compound; space group; case; theory; result
AgAl3As2Se2; P-4m2; holes; HSE06 with spin–orbit coupling; "thermoelectric power (TEP) at 600 K with doping of 1e+18 per cubic centimetre 676 uV/K; thermoelectric power (TEP) at 600 K with doping of 1e+19 per cubic centimetre 479 uV/K; thermoelectric power (TEP) at 600 K with doping of 1e+20 per cubic centimetre 290 uV/K; thermoelectric power (TEP) at 600 K with doping of 1e+21 per cubic centimetre 125 uV/K"
orthorhombic Ba2ZnAs2; Cmc2_1, #36; at 600 K; r²SCAN+rVV10; "median group velocity vg of the heat carriers in the most thermally resistive direction 1.4 km/s; median heat-carrier lifetime in the least thermally conductive direction 7.0 ps"
orthorhombic TmNiGa; Pnma, #62; -; DFT-r2SCAN; "superconducting gap Δ neglecting 4f magnetic moments 0.089 meV; London penetration depth in the absence of 4f moments 65 nm; SC coherence length (4f electrons treated as nonmagnetic) 660 nm; phonon-enhanced Sommerfeld coefficient 5.5 mJ/(K² mol of formula units); N(EF) for both spins 0.53 per eV per atom; intraband plasma frequency Ωp 3.7 eV"
tetragonal ZnAl2S4; I-4, #82; -; DFT-r2SCAN; "average on-site IFC (Zn) 107 N/m; average on-site IFC (Al) 211 N/m; average on-site IFC (S) 162 N/m"
trigonal BiFePtO6; P-31c, #163; at 300 K; r²SCAN+U; "median mean free path of heat-carrying phonons 64 nm; median group velocity of heat-carrying phonons 2.7 km/s; median τph (heat carriers) 22 ps"
monoclinic MnGa4O8; C2/m, #12; -; r²SCAN+U; "single-axis rms displacement u_rms (Mn, 0 K) 0.034 Å; single-axis rms displacement u_rms (Ga, 0 K) 0.036 Å; single-axis rms displacement u_rms (O, 0 K) 0.053 Å"
Fe2(SeO4)3; R-3; at 300 K; r²SCAN+U; "third-order anharmonic force in classically sampled thermal configurations as a percent of the harmonic force 16; percentage of the inverse lifetime of heat-carrying phonons due to four-phonon collisions 37; coherence contribution to lattice thermal conductivity in percent 43"
BaLa2F8; C2/m; -; DFT-r2SCAN; "average on-site IFC (Ba) 118 N/m; average on-site IFC (La) 211 N/m; average on-site IFC (F) 79 N/m"